Simulation summary

AuGaTe3 [P-1] was studied in LDA (remark: doubtful: it includes the strain energy of another functional's geometry), where its enthalpy of formation equals -0.1 eV atom⁻¹.
Cd6S2SeTe3 [Cm] was studied in HSE, where its enthalpy of formation equals -0.6 eV atom⁻¹.
Within LDA, PdPtAg2O4 [P2/m] is found to have an enthalpy of formation of -0.6 eV atom⁻¹.
Ti5Ni3 [P4/mmm] was studied in LDA (remark: doubtful: it includes the strain energy of another functional's geometry), where its enthalpy of formation equals -0.3 eV atom⁻¹.
Within LDA, B₄AlSbP₂As₂ [Imm2] is found to have an enthalpy of formation of 0.0 eV atom⁻¹.
Within r²SCAN, ordered Ba₀.₅Sr₃.₅PbTe₅ [Amm2] is found to have an enthalpy of formation of -1.7 eV atom⁻¹.
Co2Ni3 [I4/mmm] was studied in r²SCAN+rVV10 (remark: doubtful: it includes the strain energy of another functional's geometry), where its enthalpy of formation equals 0.0 eV atom⁻¹.
Within HSE, Ba3Sr2Ca [Cmmm] (remark: doubtful: it includes the strain energy of another functional's geometry) is found to have an enthalpy of formation of 0.0 eV atom⁻¹.
ordered In₀.₃₇₅Ga₀.₆₂₅Se₀.₅S₀.₅ [Pm] was studied in rVV10, where its enthalpy of formation equals -0.6 eV atom⁻¹.
Rh₂Sn intermetallic [Pnma] was studied in r²SCAN, where its enthalpy of formation equals -0.4 eV atom⁻¹.
Within r²SCAN, yttrium copper oxide (Y₃CuO) [Cmcm] is found to have an enthalpy of formation of -1.4 eV atom⁻¹.
CaBi [P4/mmm] was studied in LDA (remark: doubtful: it includes the strain energy of another functional's geometry), where its enthalpy of formation equals -0.8 eV atom⁻¹.
Within SevenNet-l3i5 (machine-learned potential), hafnium iron germanide (HfFe₄Ge₂) [P4₂/mnm] is found to have an enthalpy of formation of -0.3 eV atom⁻¹.
Within vdW-DF3-opt2, Au7In3 [P-3c1] (remark: doubtful: it includes the strain energy of another functional's geometry) is found to have an enthalpy of formation of -0.1 eV atom⁻¹.
Within SevenNet-0 (machine-learned potential), barium copper oxide (BaCu₂O₂) [I4₁/amd] is found to have an enthalpy of formation of -1.4 eV atom⁻¹.
Within HSE, Ti3TaRu4 [P4/mmm] (remark: doubtful: it includes the strain energy of another functional's geometry) is found to have an enthalpy of formation of -0.9 eV atom⁻¹.